interstitial H near the a-Y₂O₃/a-SiO₂ interface (distance to interface 1 = 3.8 Å, in a-Y₂O₃, CN(O) = 1 at q = +2, CN(Y) = 3 at q = -1) was studied in HSE06 (remark: one site in one model; the glass itself may hold the carrier; includes a wider rearrangement of the stack; a charge may be bound only by the small cell; its depth differs with its charge; this method missed its lab check), where its +2/+1 trap level above the valence band edge of amorphous Y₂O₃ equals 0.62 eV, its CTL (+2/+1) depth below the a-Y₂O₃ CBM equals 4.54 eV, its +2/+1 trap level above the valence band edge of amorphous SiO₂ equals 2.18 eV and its CTL (+2/+1) depth below the a-SiO₂ CBM equals 5.29 eV.